GaN, manganese substituting for gallium next to boron substituting for gallium (Mn(Ga)–B(Ga)), charge 0, spin 2, about C1 symmetry, nucleus: Mn with 4 N at 1.98 to 2.00 Å, part of the defect and with the most spin by DD-PBE0 on HSE06 geometries (remark: not checked against measurements) -> e²Qq/h (⁵⁵Mn) -21.2 MHz